[HSE06] rhombohedral YAuO2 [R-3m]: calculated Eg^dir = 3.669 eV
[r²SCANh] monoclinic TeSe2 [C2/m]: calculated Eg^dir = 1.233 eV